DFT results

DyOsB4 (space group Pbam) / DFT-r2SCAN / field gradient Vzz (Os) 6.95 ×10²¹ V/m² / field gradient's asymmetry (Os) 0.50 / quadrupole coupling size (Os) 145 MHz / highest NQR line (Os) 75.3 MHz
Sr3ScIrO6 (space group R-3c) / DFT-r2SCAN / field gradient Vzz (Ir) 4.58 ×10²¹ V/m² / field gradient's asymmetry (Ir) 0.00 / quadrupole coupling size (Ir) 90.4 MHz / highest NQR line (Ir) 45.2 MHz
CsBaHg4 (space group P6/mmm) / DFT-r2SCAN / field gradient Vzz (Hg) 24.4 ×10²¹ V/m² / field gradient's asymmetry (Hg) 0.00
PtGa3 (space group Cmcm) / DFT-r2SCAN / field gradient Vzz (Pt) 12.1 ×10²¹ V/m² / field gradient's asymmetry (Pt) 0.20
Rb6Au2H3Br (space group C2/m) / r2SCAN+rVV10 / field gradient Vzz (Au) 22.0 ×10²¹ V/m² / field gradient's asymmetry (Au) 0.22 / quadrupole coupling size (Au) 291 MHz / highest NQR line (Au) 147 MHz
Pd5AuSn3 (space group P63/mcm) / DFT-r2SCAN / field gradient Vzz (Au) -13.3 ×10²¹ V/m² / field gradient's asymmetry (Au) 0.00 / quadrupole coupling size (Au) 176 MHz / highest NQR line (Au) 88.1 MHz
Ca4IrCu (space group C2/c) / DFT-r2SCAN / field gradient Vzz (Ir) -29.9 ×10²¹ V/m² / field gradient's asymmetry (Ir) 0.17 / quadrupole coupling size (Ir) 590 MHz / highest NQR line (Ir) 297 MHz
TaNi2Pt (space group Cmcm) / DFT-r2SCAN / field gradient Vzz (Pt) 8.03 ×10²¹ V/m² / field gradient's asymmetry (Pt) 0.02
LiAcPt2Ge2 (space group P-3m1) / DFT-r2SCAN / field gradient Vzz (Pt) 12.1 ×10²¹ V/m² / field gradient's asymmetry (Pt) 0.00
Ba2Sr2Au3 (space group I213) / DFT-r2SCAN / field gradient Vzz (Au) 17.7 ×10²¹ V/m² / field gradient's asymmetry (Au) 0.95 / quadrupole coupling size (Au) 235 MHz / highest NQR line (Au) 134 MHz
HgZnTe2 (space group Pmc21) / r2SCAN+rVV10 / field gradient Vzz (Hg) -4.51 ×10²¹ V/m² / field gradient's asymmetry (Hg) 0.05 / quadrupole coupling size (Hg) 42.2 MHz / highest NQR line (Hg) 21.1 MHz
KNaIrBr6 (space group P312) / r2SCAN+rVV10 / field gradient Vzz (Ir) 17.5 ×10²¹ V/m² / field gradient's asymmetry (Ir) 0.00 / quadrupole coupling size (Ir) 346 MHz / highest NQR line (Ir) 173 MHz
Ca2Ir2Si (space group C2/c) / DFT-r2SCAN / field gradient Vzz (Ir) -35.9 ×10²¹ V/m² / field gradient's asymmetry (Ir) 0.51
Ta2RhAu (space group I4/mmm) / DFT-r2SCAN / field gradient Vzz (Au) -14.0 ×10²¹ V/m² / field gradient's asymmetry (Au) 0.00 / quadrupole coupling size (Au) 185 MHz / highest NQR line (Au) 92.4 MHz
La4Ag3Au (space group Pm) / DFT-r2SCAN / field gradient Vzz (Au) -15.9 ×10²¹ V/m² / field gradient's asymmetry (Au) 0.45 / quadrupole coupling size (Au) 210 MHz / highest NQR line (Au) 108 MHz
Zr2Pt (space group I4/mcm) / DFT-r2SCAN / field gradient Vzz (Pt) -12.1 ×10²¹ V/m² / field gradient's asymmetry (Pt) 0.00
Fe3Pt (space group Cmcm) / DFT-r2SCAN / field gradient Vzz (Pt) -2.70 ×10²¹ V/m² / field gradient's asymmetry (Pt) 0.71
Pa2Os2In (space group P4/mbm) / DFT-r2SCAN / field gradient Vzz (Os) 22.7 ×10²¹ V/m² / field gradient's asymmetry (Os) 0.44 / quadrupole coupling size (Os) 473 MHz / highest NQR line (Os) 244 MHz
Ir2Te3 (space group Pbcn) / DFT-r2SCAN / field gradient Vzz (Ir) 2.84 ×10²¹ V/m² / field gradient's asymmetry (Ir) 0.71 / quadrupole coupling size (Ir) 56.0 MHz / highest NQR line (Ir) 30.3 MHz
BaCa3Au (space group Pm-3m) / DFT-r2SCAN / field gradient Vzz (Ca) -4.67 ×10²¹ V/m² / quadrupole coupling size (Ca) 4.60 MHz / highest NQR line (Ca) 0.986 MHz
TaPd2Pt (space group I4/mmm) / DFT-r2SCAN / field gradient Vzz (Pt) -23.9 ×10²¹ V/m² / field gradient's asymmetry (Pt) 0.00
RbLi6IrO6 (space group R-3m) / DFT-r2SCAN / field gradient Vzz (Ir) 28.8 ×10²¹ V/m² / field gradient's asymmetry (Ir) 0.00 / quadrupole coupling size (Ir) 569 MHz / highest NQR line (Ir) 285 MHz
FeIrBr6 (space group P-31c) / r2SCAN+U+rVV10 / field gradient Vzz (Ir) 0.53 ×10²¹ V/m² / field gradient's asymmetry (Ir) 0.00 / quadrupole coupling size (Ir) 10.4 MHz / highest NQR line (Ir) 5.18 MHz
KZnAuTe2 (space group Cmme) / r2SCAN+rVV10 / field gradient Vzz (Au) -41.2 ×10²¹ V/m² / field gradient's asymmetry (Au) 0.64 / quadrupole coupling size (Au) 545 MHz / highest NQR line (Au) 291 MHz
Ba6Pd2Cu (space group C2/m) / r2SCAN+rVV10 / field gradient Vzz (Pd) -1.56 ×10²¹ V/m² / field gradient's asymmetry (Pd) 0.08 / quadrupole coupling size (Pd) 25.0 MHz / highest NQR line (Pd) 7.48 MHz / field gradient Vzz (Cu) -0.75 ×10²¹ V/m² / field gradient's asymmetry (Cu) 0.64
MnPt2Cu (space group I4/mmm) / DFT-r2SCAN / field gradient Vzz (Pt) 12.1 ×10²¹ V/m² / field gradient's asymmetry (Pt) 0.09
Ag5AuTe4 (space group C2/m) / r2SCAN+rVV10 / field gradient Vzz (Au) -22.9 ×10²¹ V/m² / field gradient's asymmetry (Au) 0.25 / quadrupole coupling size (Au) 303 MHz / highest NQR line (Au) 153 MHz
LiPb2OsO6 (space group I4/m) / DFT-r2SCAN / field gradient Vzz (Os) -4.76 ×10²¹ V/m² / field gradient's asymmetry (Os) 0.00 / quadrupole coupling size (Os) 99.0 MHz / highest NQR line (Os) 49.5 MHz
Zr2IrGe (space group P21/m) / DFT-r2SCAN / field gradient Vzz (Ir) 9.18 ×10²¹ V/m² / field gradient's asymmetry (Ir) 0.30 / quadrupole coupling size (Ir) 181 MHz / highest NQR line (Ir) 91.9 MHz
Zr9Ta4Pt (space group P63/mmc) / DFT-r2SCAN / field gradient Vzz (Pt) 35.1 ×10²¹ V/m² / field gradient's asymmetry (Pt) 0.00
La4Ir6O19 (space group I23) / DFT-r2SCAN / field gradient Vzz (Ir) 27.0 ×10²¹ V/m² / field gradient's asymmetry (Ir) 0.22
Pd2AuGe4 (space group R-3m) / DFT-r2SCAN / field gradient Vzz (Au) -16.7 ×10²¹ V/m² / field gradient's asymmetry (Au) 0.00